Calculated properties

| formula | space group | theory | result |
|---|---|---|---|
| LaCuZn2Al | Imm2 | PET-OMat-S (machine-learned potential) | shear modulus (Hill average) 20.08 GPa; Young's modulus (Hill average) 55.01 GPa; Poisson's ratio (Hill average) 0.370; longitudinal speed of sound in a polycrystal 3.966 km/s; transverse speed of sound in a polycrystal 1.801 km/s; elastic Debye temperature 225.3 K |
| Mg4PdSn | I422 | PET-OMat-S (machine-learned potential) | shear modulus (Hill average) 15.54 GPa; Young's modulus (Hill average) 42.67 GPa; elastic constant C11 69.51 GPa; elastic constant C12 55.58 GPa; elastic constant C13 37.26 GPa; elastic constant C33 107.3 GPa |
| Mg2Ge2As3P | C2 | MACE-MPA-0 (machine-learned potential) | shear modulus (Hill average) 20.76 GPa; Young's modulus (Hill average) 55.76 GPa; highest zone-centre vibration of the computed cell 342.0 cm⁻¹; energy of mixing from MgGeP2 and MgGeAs2 in the I-42d structure 0.480 meV/atom; Poisson's ratio (Hill average) 0.343; longitudinal speed of sound in a polycrystal 4.796 km/s |
| CaLaCu4 | Imm2 | PET-OMat-S (machine-learned potential) | shear modulus (Hill average) 19.89 GPa; Young's modulus (Hill average) 53.56 GPa; Poisson's ratio (Hill average) 0.346; longitudinal speed of sound in a polycrystal 3.700 km/s; transverse speed of sound in a polycrystal 1.793 km/s; elastic Debye temperature 223.4 K |